{"compound": "Au3NbSe2Te2", "space_group": "Cmm2, No. 35", "method": "GGA-PBEsol", "formation enthalpy [eV atom⁻¹]": -0.27}
{"compound": "Nb2CoAl8", "space_group": "P4/mmm, No. 123", "method": "LDA", "formation enthalpy [eV atom⁻¹]": -0.35}
{"compound": "Fe8Al", "space_group": "I4/mmm", "method": "LDA", "remark": "doubtful: it includes the strain energy of another functional's geometry", "formation enthalpy [eV atom⁻¹]": 0.01}
{"compound": "MoGaB4", "space_group": "Immm", "method": "BEEF-vdW", "formation enthalpy [eV atom⁻¹]": 0.07}
{"compound": "B3AlNSb3", "space_group": "R3m, No. 160", "method": "vdW-DF-cx", "remark": "doubtful: it includes the strain energy of another functional's geometry", "formation enthalpy [eV atom⁻¹]": 0.63}
{"compound": "ordered BaZn0.75Hg0.25As", "space_group": "P1, No. 1", "method": "HSE", "formation enthalpy [eV atom⁻¹]": -0.88}
{"compound": "ordered Cs1.5K0.5LiP", "space_group": "Pm, No. 6", "method": "GGA-PBEsol", "formation enthalpy [eV atom⁻¹]": -0.37}
{"compound": "ordered SnS0.25Se1.75", "space_group": "P3m1, No. 156", "method": "r2SCAN+D3(BJ)", "formation enthalpy [eV atom⁻¹]": -0.46}
{"compound": "Zr3MnO", "space_group": "Pm-3m", "method": "BLYP", "remark": "doubtful: it includes the strain energy of another functional's geometry", "formation enthalpy [eV atom⁻¹]": -1.03}
{"compound": "Ga4TeS3", "space_group": "P3m1", "method": "PET-MAD-S 1.6+D3(BJ) (machine-learned potential)", "formation enthalpy [eV atom⁻¹]": -0.69}
{"compound": "ordered Si2.5Ge1.5C", "space_group": "Cm, No. 8", "method": "HSE", "formation enthalpy [eV atom⁻¹]": 0.19}
{"compound": "LaAuTe", "space_group": "P4/nmm, No. 129", "method": "r²SCAN", "formation enthalpy [eV atom⁻¹]": -1.33}